At the HSE06 level, the O-site F dopant in a-Ga$_{2}$O$_{3}$ (remark: a learned potential made the glass; not checked against measurements) shows a std. dev. of the charge-state transition level ε(+1/-1) over sites of 0.18 eV.

At the r2SCAN with semicore states level, an O atom (bonded to 2 In and 1 Ga at 1.85 to 2.12 Å) in amorphous In-Ga oxide (In:Ga = 2:1) (defect-free, quenched sample 5) (remark: such values missed their lab check; a learned potential made the glass) shows an oxygen-17 quadrupolar coupling C_Q of 5.56 MHz.

At the HSE06 level, Ge on Ti's site in anatase TiO2 (I41/amd) (net spin 1 μB at charge +1 and 0 μB at charge 0) (remark: such barriers missed their lab check, and real ones can be far lower) shows a classical thermal barrier for electron capture from the 1D configuration-coordinate model, starting charge state +1 of 0.43 eV.

At the r2SCAN level, Al on B's site next to N on B's site in h-BN (P63/mmc) (at the measured lattice, charge 0) (remark: such values missed their lab check) shows an initial-state N 1s BE shift vs. pristine bulk (one atom, 0.8 Å from defect center) of 0.07 eV, an initial-state N 1s BE shift vs. pristine bulk (one atom, 1.4 Å from defect center) of 3.57 eV, an initial-state N 1s BE shift vs. pristine bulk (one atom, 1.9 Å from defect center) of 1.23 eV, an initial-state N 1s BE shift vs. pristine bulk (one atom, 2.1 Å from defect center) of -1.26 eV, an initial-state N 1s BE shift vs. pristine bulk (one atom, 2.6 Å from defect center) of 1.10 eV and an initial-state N 1s BE shift vs. pristine bulk (one atom, 2.8 Å from defect center) of -1.22 eV.